Simulation summary

monoclinic FeCr(PO4)2 in P21/m was studied in r²SCAN+U, where its mean atomic volume equals 11.1 Å3/atom.